| formula | system | method | remark | result |
|---|---|---|---|---|
| In-Ga-O in the amorphous phase (In:Ga at. ratio 3:1) | nearest metal to an H on metal at an O vacancy holding one H (charge +1) | DFT (r2SCAN) | such values missed their lab check, which had only other elements; a learned potential made the glass; some sites include a lasting rearrangement of the glass | absolute value of C_Q(¹¹⁵In), averaged over 14 In-occupied sites 206 MHz; magnitude of the ¹¹⁵In NQCC C_Q, lowest of 14 In-occupied sites 87 MHz; ¹¹⁵In nuclear quadrupole coupling constant C_Q (absolute value, maximum over 14 indium sites) 512 MHz; 1σ scatter of absolute ¹¹⁵In C_Q values over 14 sites occupied by In 109 MHz; site-averaged ¹¹⁵In quadrupolar coupling magnitude abs(C_Q) over 3 sites bonded to 4 O and 1 H 222 MHz; site-averaged ¹¹⁵In quadrupolar coupling magnitude abs(C_Q) over 10 sites bonded to 5 O and 1 H 210 MHz |
| a-InGaZnO4 (cooling rate 3 K/ps) | metal with a share of the trapped electrons at an O vacancy holding one H (charge -1; with two electrons trapped on metals) | DFT (r2SCAN) | such values missed their lab check, which had only other elements; a learned potential made the glass; some sites may ionize in a larger cell; some sites include a lasting rearrangement of the glass; most sites are probably less stable than at charge +1 | ¹¹⁵In NMR quadrupolar coupling magnitude abs(C_Q), averaged over the 6 sites with 5 In–O bonds each 197 MHz |
| amorphous mixed oxide of indium, gallium and zinc in the atomic proportions 2:3:1 | metal with a share of the trapped electrons at an O vacancy holding one H (charge -1; with two electrons trapped on metals) | LAK on r2SCAN geometries | such values missed their lab check, which had only other elements; a learned potential made the glass; some sites may ionize in a larger cell; some sites aren't minima in HSE06; some sites include a lasting rearrangement of the glass; most sites are probably less stable than at charge +1 | ¹¹⁵In NMR quadrupolar coupling magnitude abs(C_Q), averaged over the 3 sites with 5 In–O bonds each 230 MHz |
| amorphous mixed oxide of indium, gallium and zinc in the atomic proportions 2:1:2 | metal with a share of the trapped electrons at interstitial H (charge -1; with two electrons trapped on metals) | LAK on r2SCAN geometries | such values missed their lab check, which had only other elements; a learned potential made the glass; most sites may ionize in a larger cell; some sites aren't minima in HSE06; most sites include a lasting rearrangement of the glass; most sites are probably less stable than at charge +1 | ¹¹⁵In NMR quadrupolar coupling magnitude abs(C_Q), averaged over the 9 sites with 5 In–O bonds each 256 MHz |
| In-Ga-O in the amorphous phase (In:Ga at. ratio 1:5) | metal atom (of those within 4 Å) whose 1s level changes most at an O vacancy (charge +2) | DFT (r2SCAN) | such values missed their lab check, which had only other elements; a learned potential made the glass; some sites aren't minima in HSE06; most sites include a lasting rearrangement of the glass | absolute value of C_Q(¹¹⁵In), averaged over 6 In-occupied sites 258 MHz; magnitude of the ¹¹⁵In NQCC C_Q, lowest of 6 In-occupied sites 166 MHz; ¹¹⁵In nuclear quadrupole coupling constant C_Q (absolute value, maximum over 6 indium sites) 372 MHz; 1σ scatter of absolute ¹¹⁵In C_Q values over 6 sites occupied by In 88 MHz |
| amorphous mixed oxide of indium, gallium and zinc in the atomic proportions 5:1:6 | metal with a share of the trapped electrons at an O vacancy (charge 0) | LAK on r2SCAN geometries | such values missed their lab check, which had only other elements; a learned potential made the glass; some sites may ionize in a larger cell; some sites include a lasting rearrangement of the glass | absolute value of C_Q(¹¹⁵In), averaged over 26 In-occupied sites 249 MHz; magnitude of the ¹¹⁵In NQCC C_Q, lowest of 26 In-occupied sites 89 MHz; ¹¹⁵In nuclear quadrupole coupling constant C_Q (absolute value, maximum over 26 indium sites) 394 MHz; 1σ scatter of absolute ¹¹⁵In C_Q values over 26 sites occupied by In 78 MHz; ¹¹⁵In NMR quadrupolar coupling magnitude abs(C_Q), averaged over the 14 sites with 3 In–O bonds each 272 MHz; ¹¹⁵In NMR quadrupolar coupling magnitude abs(C_Q), averaged over the 9 sites with 4 In–O bonds each 227 MHz |
| In-Zn-O in the amorphous phase (In:Zn at. ratio 1:2) | metal with a share of the trapped electrons at interstitial H (charge -1; with two electrons trapped on metals) | LAK on r2SCAN geometries | such values missed their lab check, which had only other elements; a learned potential made the glass; most sites may ionize in a larger cell; most sites include a lasting rearrangement of the glass; most sites are probably less stable than at charge +1 | absolute value of C_Q(¹¹⁵In), averaged over 32 In-occupied sites 285 MHz; magnitude of the ¹¹⁵In NQCC C_Q, lowest of 32 In-occupied sites 110 MHz; ¹¹⁵In nuclear quadrupole coupling constant C_Q (absolute value, maximum over 32 indium sites) 508 MHz; 1σ scatter of absolute ¹¹⁵In C_Q values over 32 sites occupied by In 102 MHz; ¹¹⁵In NMR quadrupolar coupling magnitude abs(C_Q), averaged over the 12 sites with 3 In–O bonds each 353 MHz; ¹¹⁵In NMR quadrupolar coupling magnitude abs(C_Q), averaged over the 16 sites with 4 In–O bonds each 268 MHz |
| In2O3 in the amorphous state | nearest metal to an H on metal at an O vacancy holding two H (charge +2) | DFT (r2SCAN) | such values missed their lab check, which had only other elements; a learned potential made the glass | absolute value of C_Q(¹¹⁵In), averaged over 7 In-occupied sites 246 MHz; magnitude of the ¹¹⁵In NQCC C_Q, lowest of 7 In-occupied sites 85 MHz; ¹¹⁵In nuclear quadrupole coupling constant C_Q (absolute value, maximum over 7 indium sites) 363 MHz; 1σ scatter of absolute ¹¹⁵In C_Q values over 7 sites occupied by In 102 MHz |
| amorphous mixed oxide of indium, gallium and zinc in the atomic proportions 4:1:1 | metal with a share of the trapped electrons at interstitial H (charge -1; with two electrons trapped on metals) | DFT (r2SCAN) | such values missed their lab check, which had only other elements; a learned potential made the glass; some sites may ionize in a larger cell; some sites aren't minima in HSE06; most sites include a lasting rearrangement of the glass; most sites are probably less stable than at charge +1 | ¹¹⁵In NMR quadrupolar coupling magnitude abs(C_Q), averaged over the 9 sites with 5 In–O bonds each 211 MHz |
| In-Zn-O in the amorphous phase (In:Zn at. ratio 1:3) | metal with a share of the trapped electrons at an O vacancy holding one H (charge -1; with two electrons trapped on metals) | HSE06 on r2SCAN geometries | such values missed their lab check, which had only other elements; a learned potential made the glass; most sites may ionize in a larger cell; some sites aren't minima in HSE06; some sites include a lasting rearrangement of the glass; most sites are probably less stable than at charge +1 | absolute value of C_Q(¹¹⁵In), averaged over 21 In-occupied sites 262 MHz; magnitude of the ¹¹⁵In NQCC C_Q, lowest of 21 In-occupied sites 83 MHz; ¹¹⁵In nuclear quadrupole coupling constant C_Q (absolute value, maximum over 21 indium sites) 455 MHz; 1σ scatter of absolute ¹¹⁵In C_Q values over 21 sites occupied by In 86 MHz; ¹¹⁵In NMR quadrupolar coupling magnitude abs(C_Q), averaged over the 3 sites with 3 In–O bonds each 423 MHz; ¹¹⁵In NMR quadrupolar coupling magnitude abs(C_Q), averaged over the 11 sites with 4 In–O bonds each 232 MHz |